Simulation summary

* Ca2BiO4 in Fd-3m, neutral Ca vacancy, 56-atom cell, from the pure elements: DFT-PBEsol formation energy E_f 6.6 eV
* rhombohedral PtAgBi6 in R-3, no. 148: HLE17 (remark: doubtful) N(E) within ~0.4 eV of E_F 0.517 states/eV per atom
* YSc4AlN6 in Pm, neutral Sc vacancy (site 2 of 4), 24-atom cell, from the pure elements: rVV10 (remark: doubtful: it includes the strain energy of another functional's geometry) formation energy E_f 8.7 eV
* tetragonal FeAlGe (001) surface in P4/nmm, no. 129, 5.5 Å film: rev-vdW-DF2 vacuum work function 4.3 eV
* monoclinic FePt3Ga in C2/c, no. 15: SevenNet-0 (machine-learned potential) frequency of the lowest Γ-point optical mode (negative values denote imaginary frequencies) 29.20 1/cm
* hexagonal GdInO3, zinc-for-indium substitution (Zn_In), 1 in 6: DFT-HSE06 calculated largest eigenvalue gap in the neighborhood of the Fermi level 2.615 eV, calculated highest occupied to lowest unoccupied eigenvalue gap 0.771 eV, net μ_spin per cell 41 μB, maximum local spin moment 6.844 μB
* tetragonal BaIr4Ge6 (001) surface in I-42m, no. 121, 9.0 Å film: HSE12 calculated band-gap energy 0.0 eV
* orthorhombic Na2AuCoO4 (010) surface in Amm2, no. 38, 7.2 Å film: DFT-PBEsol (remark: not the ground state) vacuum work function 3.9 eV
* monoclinic In2GaP2As in Cm, no. 8: TASK calculated largest eigenvalue gap in the neighborhood of the Fermi level 1.472 eV, calculated highest occupied to lowest unoccupied eigenvalue gap 1.472 eV
* tetragonal NbMo4 (100) surface in I4/m, no. 87, 10.6 Å film: r2SCAN+rVV10 N(E) within ~0.2 eV of E_F 0.863 states/eV per atom
* rhombohedral Pb3Sn2Se5 (11-20) surface in R-3m, no. 166, 6.4 Å film: HSE12 ionization potential 4.4 eV
* Sc4ZrPd5 in P4/mmm, Mg substituting for Sc (site 2 of 2), 25% Mg: rMS-RPBEl N(E) within ~0.4 eV of E_F 0.675 states/eV per atom